Crystal & Functional & Remark & Result \\
\hline
amorphous 40.8Ta$_2$O$_5$-29.2TiO$_2$-13.1Nb$_2$O$_5$-16.9ZrO$_2$ (mol%) & r²SCAN+rVV10 & a learned potential made the glass & density 6.261 g/cm³; Young's modulus 99.5 GPa; mean coordination of the cations 5.82; mean bond length 1.979 Å; formation energy -3.11 eV/atom \\
amorphous 10HfO$_2$-90TeO$_2$ (mol%) & r²SCAN+rVV10 & a learned potential made the glass & density 5.851 g/cm³; Young's modulus 49.5 GPa; mean coordination of the cations 4.17; mean bond length 1.975 Å; formation energy -1.36 eV/atom \\
amorphous Ge$_{30}$Se$_{40}$S$_{30}$ & r²SCAN+rVV10 & a learned potential made the glass & density 3.413 g/cm³; Young's modulus 12.7 GPa; mean coordination 2.60; mean bond length 2.309 Å; formation energy -0.214 eV/atom \\
amorphous 59.9HfO$_2$-27.1TiO$_2$-8.5Lu$_2$O$_3$-4.5Sc$_2$O$_3$ (mol%) & r²SCAN+rVV10 & a learned potential made the glass & density 7.869 g/cm³; Young's modulus 148 GPa; mean coordination of the cations 6.22; mean bond length 2.094 Å; formation energy -3.66 eV/atom \\
amorphous 44.8SiO$_2$-40.2MgO-14.9B$_2$O$_3$ (mol%) & r²SCAN+rVV10 & a learned potential made the glass & density 2.513 g/cm³; Young's modulus 74.9 GPa; mean coordination of the cations 4.11; mean bond length 1.752 Å; formation energy -2.86 eV/atom \\
amorphous 69TiO$_2$-13HfO$_2$-13SiO$_2$-5SrO (mol%) & r²SCAN+rVV10 & a learned potential made the glass & density 4.509 g/cm³; Young's modulus 110 GPa; mean coordination of the cations 5.58; mean bond length 1.983 Å; formation energy -3.31 eV/atom \\
amorphous 57.5Ta$_2$O$_5$-31.1Al$_2$O$_3$-11.3TiO$_2$ (mol%) & r²SCAN+rVV10 & a learned potential made the glass & density 6.363 g/cm³; Young's modulus 100 GPa; mean coordination of the cations 5.21; mean bond length 1.913 Å; formation energy -3.08 eV/atom \\
amorphous Si83Sr17 oxynitride with 67% N & r²SCAN+rVV10 & a learned potential made the glass & density 3.148 g/cm³; Young's modulus 139 GPa; mean coordination of the cations 4.42; mean bond length 1.966 Å; formation energy -1.73 eV/atom \\
amorphous Zr$_{80}$N$_{20}$ & r2SCAN & a learned potential made the glass & density 6.435 g/cm³; formation energy -0.607 eV/atom \\
amorphous Ge33Te38Se29 & r²SCAN+rVV10 & a learned potential made the glass & density 4.890 g/cm³; Young's modulus 19.7 GPa; mean coordination 2.68; mean bond length 2.538 Å; formation energy -0.0550 eV/atom \\
amorphous Ge$_{18}$Sb$_{18}$Se$_{64}$ & r²SCAN+rVV10 & a learned potential made the glass & density 4.578 g/cm³; Young's modulus 17.1 GPa; mean coordination 2.56; mean bond length 2.488 Å; formation energy -0.201 eV/atom \\
amorphous Zn46In30Sn24 oxide & r²SCAN+rVV10 & a learned potential made the glass & density 6.429 g/cm³; Young's modulus 115 GPa; mean coordination of the cations 5.13; mean bond length 2.080 Å; formation energy -1.70 eV/atom \\
amorphous Zr$_{0.64}$Hf$_{0.16}$Al$_{0.12}$Si$_{0.08}$O$_{0.871}$N$_{0.713}$ & r²SCAN+rVV10 & a learned potential made the glass & density 5.923 g/cm³; Young's modulus 153 GPa; mean coordination of the cations 5.71; mean bond length 2.108 Å; formation energy -2.63 eV/atom \\
amorphous Si$_{0.89}$Sr$_{0.11}$O$_{1.087}$N$_{0.535}$ & r²SCAN+rVV10 & a learned potential made the glass & density 2.736 g/cm³; Young's modulus 98.7 GPa; mean coordination of the cations 4.25; mean bond length 1.843 Å; formation energy -2.31 eV/atom \\
amorphous Ge$_{35}$Sb$_{29}$Se$_{36}$ & r²SCAN+rVV10 & a learned potential made the glass & density 5.239 g/cm³; Young's modulus 31.2 GPa; mean coordination 3.05; mean bond length 2.593 Å; formation energy -0.0376 eV/atom \\
amorphous 65SnO$_2$-22GeO$_2$-13ZnO (mol%) & r²SCAN+rVV10 & a learned potential made the glass & density 5.896 g/cm³; Young's modulus 106 GPa; mean coordination of the cations 5.41; mean bond length 2.013 Å; formation energy -1.70 eV/atom \\
amorphous 17HfO$_2$-9WO$_3$-74TeO$_2$ (mol%) & r²SCAN+rVV10 & a learned potential made the glass & density 6.141 g/cm³; Young's modulus 56.6 GPa; mean coordination of the cations 4.49; mean bond length 1.977 Å; formation energy -1.68 eV/atom \\
amorphous W$_{64}$Cu$_{26}$Hf$_{10}$ & r2SCAN & a learned potential made the glass & density 16.05 g/cm³; mean coordination 12.5; mean bond length 2.829 Å; formation energy 0.357 eV/atom \\
amorphous Si$_{44}$Te$_{38}$Se$_{18}$ & r²SCAN+rVV10 & a learned potential made the glass & density 3.891 g/cm³; Young's modulus 24.5 GPa; mean coordination 2.89; mean bond length 2.440 Å; formation energy -0.0717 eV/atom \\
amorphous 92.5SiO$_2$-7.5P$_2$O$_5$ (mol%) & r²SCAN+rVV10 & a learned potential made the glass & density 2.208 g/cm³; Young's modulus 60.3 GPa; mean coordination of the cations 4.03; mean bond length 1.611 Å; formation energy -2.85 eV/atom \\
amorphous 73.7ZrO$_2$-5.3Ga$_2$O$_3$-21.1TeO$_2$ (mol%) & r²SCAN+rVV10 & a learned potential made the glass & density 5.413 g/cm³; Young's modulus 104 GPa; mean coordination of the cations 5.82; mean bond length 2.091 Å; formation energy -2.99 eV/atom \\
amorphous 56.2Al$_2$O$_3$-43.8SiO$_2$ (mol%) & r²SCAN+rVV10 & a learned potential made the glass & density 2.944 g/cm³; Young's modulus 129 GPa; mean coordination of the cations 4.43; mean bond length 1.766 Å; formation energy -3.11 eV/atom \\
amorphous Si$_{0.73}$Al$_{0.27}$O$_{0.384}$N$_{0.987}$ & r²SCAN+rVV10 & a learned potential made the glass & density 3.007 g/cm³; Young's modulus 207 GPa; mean coordination of the cations 4.07; mean bond length 1.761 Å; formation energy -1.60 eV/atom \\
amorphous Sb$_{13}$Si$_{11}$Se$_{76}$ & r²SCAN+rVV10 & a learned potential made the glass & density 4.268 g/cm³; Young's modulus 14.9 GPa; mean coordination 2.37; mean bond length 2.430 Å; formation energy -0.160 eV/atom \\
amorphous Co$_{62}$Ta$_{20}$B$_{18}$ & r2SCAN & a learned potential made the glass & density 11.12 g/cm³; mean coordination 12.0; mean bond length 2.504 Å; formation energy -0.0515 eV/atom \\
amorphous 64.7SnO$_2$-15.6In$_2$O$_3$-13.9SiO$_2$-5.8HfO$_2$ (mol%) & r²SCAN+rVV10 & a learned potential made the glass & density 6.361 g/cm³; Young's modulus 113 GPa; mean coordination of the cations 5.63; mean bond length 2.058 Å; formation energy -1.99 eV/atom \\
amorphous 28.1Al$_2$O$_3$-28.1La$_2$O$_3$-43.8SiO$_2$ (mol%) & a learned potential & - & density 4.164 g/cm³; number density 70.57 atoms/nm³; mean coordination of the cations 5.205 \\
amorphous Zn39In31Zr30 oxide & r²SCAN+rVV10 & a learned potential made the glass & density 5.908 g/cm³; Young's modulus 106 GPa; mean coordination of the cations 5.26; mean bond length 2.092 Å; formation energy -2.36 eV/atom \\
amorphous Si57B30Ca13 oxynitride with 52% N & r²SCAN+rVV10 & a learned potential made the glass & density 2.603 g/cm³; Young's modulus 116 GPa; mean coordination of the cations 3.96; mean bond length 1.800 Å; formation energy -1.89 eV/atom \\
amorphous 55.8SnO$_2$-16.9In$_2$O$_3$-13Al$_2$O$_3$-14.3ZnO (mol%) & r²SCAN+rVV10 & a learned potential made the glass & density 6.037 g/cm³; Young's modulus 127 GPa; mean coordination of the cations 5.34; mean bond length 2.037 Å; formation energy -2.02 eV/atom \\
amorphous Ge16Te38Se28S18 & r²SCAN+rVV10 & a learned potential made the glass & density 4.541 g/cm³; Young's modulus 16.7 GPa; mean coordination 2.40; mean bond length 2.485 Å; formation energy -0.0613 eV/atom \\
amorphous Fe$_{70}$B$_{20}$P$_{10}$ & r2SCAN & a learned potential made the glass & density 7.040 g/cm³; mean coordination 11.9; mean bond length 2.455 Å; formation energy -0.0767 eV/atom \\